{"compound": "mullite-type BiMn2O5", "method": "r²SCAN0", "computed Eg [eV]": 3.88, "measured": "band gap 1.2 eV (approximate value)"}
{"compound": "Cs2ZnGe3Te8", "space_group": "P212121, no. 19", "method": "optB88-vdW", "computed Eg [eV]": 0.36, "measured": "band gap 1.07 eV (orthorhombic)"}
{"compound": "TlSe-type thallium indium ditelluride", "system": "on the r2SCAN+rVV10 structure", "method": "DD-r²SCANH with spin-orbit coupling", "computed Eg [eV]": 0.98, "measured": "band gap 0.86 eV (indirect)"}
{"compound": "rutile tin dioxide", "space_group": "P42/mnm, no. 136", "method": "r²SCAN", "computed Eg [eV]": 1.78, "measured": "band gap 3.5 eV (rutile)"}